Formula  Symmetry  Theory  Remark  p-type limit of EF − EV [eV]
ordered Sr₀.₅Ca₀.₅F₂  R-3m  r²SCAN with HSE06 band edges  only lower bounds  0.58